cubic SnCu₄Ca (F4̄3m) by r²SCAN → magnetic moment 0.0 μB/atom
rhombohedral CoW₂MgP₄ (R3m) by r²SCAN+rVV10 → magnetic moment 0.0 μB/atom
Sr5Sn2Ge (Fmmm) by r²SCAN → magnetic moment 0.0 μB/atom
monoclinic Hf₂Au₂O₅ (P2₁/c) by r²SCAN+rVV10 → magnetic moment 0.0 μB/atom